DFT results

Crystal; Symmetry; Theory; Remark; Result
K2ZnPu3O12; P-1, No. 2; r2SCAN+U; -; net spin moment with SOC 1.89 μB per formula unit
Y2FePt3Si4; P-4m2, No. 115; DFT-r2SCAN; -; "stiffness coefficient c11 218 GPa; stiffness coefficient c12 78.4 GPa; stiffness coefficient c13 122 GPa; stiffness coefficient c33 218 GPa; stiffness coefficient c44 72.7 GPa; stiffness coefficient c66 43.4 GPa"
Ti2Pd; Cmcm; DFT-r2SCAN; -; magnetization M 0.00 μB/atom
YAgAl2; Cmcm, No. 63; DFT-r2SCAN; -; ρλ product along the least favorable axis 24.3 ×10⁻¹⁶ Ω m²
Ba8In2Ge; C2/m, No. 12; DFT-r2SCAN; -; magnetization M 0.18 μB/atom
CsZnAcF6; Imma; r2SCAN shifted to the HSE06 gap; -; "refractive index at 589 nm for light polarized along a 1.51; refractive index for 589 nm light polarised parallel to the b-axis 1.51; n (E ∥ c, λ = 589 nm) 1.50"
La2NiPt3Al4; P-4m2; DFT-r2SCAN; -; "mean atoms-in-molecules (AIM) basin volume for La 21.1 Å³; mean atoms-in-molecules (AIM) basin volume for Ni 19.6 Å³; mean atoms-in-molecules (AIM) basin volume for Pt 32.6 Å³; mean atoms-in-molecules (AIM) basin volume for Al 7.9 Å³"
C14H26AuF6N10Ni2O4P; P-1; r2SCAN+rVV10; -; "Ni 3d PDOS per atom integrated over occupied states 8.3; centroid of the occupied Ni 3d PDOS (E_VBM = 0) -1.54 eV; Au 5d PDOS per atom integrated over occupied states 9.0; centroid of the occupied Au 5d PDOS (E_VBM = 0) -6.64 eV; C 2p PDOS per atom integrated over occupied states 2.6; centroid of the occupied C 2p PDOS (E_VBM = 0) -5.83 eV"
ZrCuGaAl; Pmmm, No. 47; DFT-r2SCAN; -; "Vzz at the Al nucleus 2.80 ×10²¹ V/m²; quadrupole asymmetry parameter for aluminum 0.41; magnitude of the Al quadrupole coupling constant 9.92 MHz; highest pure quadrupole resonance frequency of aluminum 2.88 MHz"
Mn3Pt; I4/mmm, No. 139; DFT-r2SCAN; -; ρλ product along the least favorable axis 30.6 ×10⁻¹⁶ Ω m²
K3TlCe2S6; C2/m; r2SCAN+rVV10; -; "K 3p PDOS per atom integrated over occupied states 6.0; centroid of the occupied K 3p PDOS (E_VBM = 0) -13.49 eV; Tl 6s PDOS per atom integrated over occupied states 1.9; centroid of the occupied Tl 6s PDOS (E_VBM = 0) -3.79 eV; Tl 6p PDOS per atom integrated over occupied states 1.0; Ce 5d PDOS per atom integrated over occupied states 2.1"
Rb2Ge3P3; C2/m, No. 12; r2SCAN+rVV10; -; formation energy -0.38 eV per atom
LaNb8O14; Pbam, No. 55; DFT-r2SCAN; -; "Drude plasma energy ħΩ_p 1.33 eV; √⟨v_F²⟩ 2.33 ×10⁵ m/s; product of electrical resistivity ρ and carrier mean free path λ 69.4 ×10⁻¹⁶ Ω m²; lowest free-carrier plasma energy 0.72 eV; ħω_p (max) 2.04 eV; ρλ product along the best axis 31.1 ×10⁻¹⁶ Ω m²"
NbPt9Al2; P4/mmm, No. 123; DFT-r2SCAN; -; "Nb 4d partial density of states at the Fermi level per eV per Nb atom 0.22; Pt 5d partial density of states at the Fermi level per eV per Pt atom 0.45; Al 3p partial density of states at the Fermi level per eV per Al atom 0.11"
TaNi9Al2; P4/mmm, No. 123; DFT-r2SCAN; -; "shortest Ni–Al bond length 2.47 Å; shortest Ni–Ni bond length 2.49 Å; shortest Ta–Ni bond length 2.53 Å"
Fr4KCl5; Immm, No. 71; r2SCAN+rVV10; -; "E above hull 55 meV/atom; crystallographic density Dx 4.47 g cm⁻³; formation enthalpy with spin-orbit coupling -2.216 eV per atom"
Nd3FeGaSe7; P63, No. 173; r2SCAN shifted to the HSE06 gap; 4f levels left out; "calculated absorption onset relative to the band gap 0.25 eV; direct-transition absorption onset at α = 10 × 10⁴ cm⁻¹ 3.22 eV; linear absorption coefficient (direct transitions, 589 nm) 0.00 per μm; ideal solar cell efficiency for a 0.5 μm thick absorber with direct absorption only 7.4 %"
Sr3OS2; P-3m1, No. 164; DFT-r2SCAN; -; "basal-plane hole effective mass 0.84 m0; mh* along c 1.7 m0"
CsMg3ZnAs3; Pmm2; r2SCAN+rVV10; -; "mean atoms-in-molecules (AIM) basin volume for Cs 38.5 Å³; mean atoms-in-molecules (AIM) basin volume for Mg 6.7 Å³; mean atoms-in-molecules (AIM) basin volume for Zn 17.8 Å³; mean atoms-in-molecules (AIM) basin volume for As 42.5 Å³"
SrAuScTe3; Cmcm, No. 63; r2SCAN+rVV10; -; "me* along a 0.36 m0; conduction-band effective mass along b 2.6 m0; electron effective mass along [001] 3.1 m0"
Sr2Pt3CuSn4; P-4m2, No. 115; DFT-r2SCAN; -; volume per atom 23.0 Å^3/atom
Li4O(CO3); Cm, No. 8; r2SCAN + spin-orbit coupling; -; "hole-band spin splitting 0.00 meV; conduction-band spin splitting 0.00 meV"
BaAu3Al; Immm, No. 71; DFT-r2SCAN; -; "imaginary dielectric function ε2 (interband only) at 3 eV 7.4; imaginary dielectric function ε2 (interband only) at 5 eV 5.9"
RbIrTe2; R-3m; r2SCAN+rVV10; -; "basal-plane hole effective mass 0.82 m0; mh* along c 2.5 m0"